Q: What does TASK give for SnPb2S2Te (P-3m1, #164) (remark: doubtful)?
A: The hole mass (harmonic mean over directions) is 0.127 m_e.

Q: What does HSE06 give for PdBa (P63/mmc, #194)?
A: The volume is 32 Å³/atom.

Task: estimate the MS2 result for PdPt2Y (P4/mmm, #123).
Answer: volume 17 Å³/atom

Task: estimate the AM05 result for NaPS2 (C2/c, #15) (remark: doubtful: it includes the strain energy of another functional's geometry).
Answer: formation energy -0.5 eV/atom

Task: estimate the PBEsol result for RhNiRu (I4mm, #107).
Answer: elastic constant C13 213.7 GPa, elastic constant C33 380.2 GPa, elastic constant C44 185.3 GPa, Drude plasma energy (mean over directions) 6.640 eV, Drude plasma energy (in the basal plane) 6.995 eV and Drude plasma energy (along c) 5.865 eV

Q: What does HSE06 give for ZrNa2F6 (P-31m, #162)?
A: The calculated band gap is 9.3 eV.

Q: What does r²SCAN give for wurtzite GaP (P63mc)?
A: The energy relative to the zinc blende structure is 9.77 meV/atom.

Q: What does r²SCAN+D3(BJ) give for SO2Cl2 (Fdd2, #43) (at 4 GPa) (remark: doubtful)?
A: The lattice constant c is 5.566 Å.

Q: What does r²SCAN give for Mg2Hg2S3Se (R3m)?
A: The volume is 25 Å³/atom.

Task: estimate the MACE-MPA-0+D3(BJ) (machine-learned potential) result for IrCdRbBrCl5 (P1, #1).
Answer: formation energy -1.2 eV/atom

Q: What does TM give for VIr5 (P4/mmm)?
A: The density of states within about 0.2 eV of the Fermi level is 0.866 states/eV per atom.

Task: estimate the SOGGA result for Al5P3BiSb (R3m, #160).
Answer: formation energy -0.2 eV/atom

Q: What does r²SCAN give for Ti2CN (Cmc21, #36) (remark: doubtful)?
A: The electron-phonon coupling constant λ is 1.379 and the electrons' mean free path at 300 K is 1.372 nm.

Q: What does optB88-vdW give for BaRaSe2 (R-3m, #166) (on the lattice of RaSrSe2)?
A: The calculated band gap is 2.0 eV.

Task: estimate the HSE06 result for Ca4TeSeF4 (Cmmm, #65) (+1% biaxial strain in the (001) plane).
Answer: volume 19 Å³/atom

Task: estimate the r²SCAN result for Tl2MgSiTe4 (I-42m, #121).
Answer: volume 32 Å³/atom

Q: What does rVV10 give for HfSn2S3Se3 (P3m1, #156)?
A: The mean electron effective mass is 0.45 m_e.

Task: estimate the SG4 result for LaAu3Cu2 (P6/mmm).
Answer: calculated band gap 0.0 eV

Q: What does HSE06 give for Ta4CP2N (P-3m1, #164)?
A: The calculated band gap is 0.0 eV.

Task: estimate the PET-OMAD-S (machine-learned potential) result for AlIn3AsSb3 (P3m1, #156).
Answer: formation energy -0.1 eV/atom

Q: What does PBEsol+DMFT give for ZrFe2Ga (Fm-3m)?
A: The largest lasting moment of a d shell in the paramagnet is 0.789 μB, the largest instantaneous moment of a d shell is 1.916 μB and the mass enhancement of the quasiparticles is 1.874.

Task: estimate the r²SCAN result for Al3Ga3B2P8 (R3m, #160).
Answer: lattice constant a 3.711 Å, lattice constant c 73.41 Å, density 3.183 g/cm³ and mean distance to the nearest neighbour 2.218 Å

Q: What does vdW-DF3-opt1 give for BaCuYSe3 (P21/m)?
A: The calculated smallest direct gap is 0.585 eV.

Task: estimate the PBEsol result for Mo3Nb5C4 (Cm, #8).
Answer: formation energy -0.4 eV/atom

Task: estimate the r²SCAN result for B4N2PAs (P3m1, #156).
Answer: calculated band gap 0.2 eV

Task: estimate the vdW-DF-cx result for InGa3N4 (R3m, #160).
Answer: volume 13 Å³/atom

Q: What does PBEsol give for SnGe3Pb8 (P3m1)?
A: The bulk modulus is 36 GPa.

Task: estimate the PBEsol result for Ga2AlLa (P-3m1, #164).
Answer: calculated band gap 0.0 eV

Task: estimate the PBEsol result for V2ZrTiN4 (P3m1, #156) (on the lattice of TiNbV2N4).
Answer: density of states within about 0.2 eV of the Fermi level 0.500 states/eV per atom

Q: What does SevenNet-0 (machine-learned potential) give for scheelite VGdO4?
A: The lowest optical phonon at the zone centre (negative if imaginary) is 101.0 cm⁻¹.

Q: What does HISS give for V2ZrS4Se2 (P-3m1, #164) (-0.75% biaxial strain in the (0001) plane)?
A: The net magnetic moment is 0.2 μB/atom.

Q: What does PET-OMat-S (machine-learned potential) give for Mo5Pt (Cmmm)?
A: The formation energy is 0.0 eV/atom.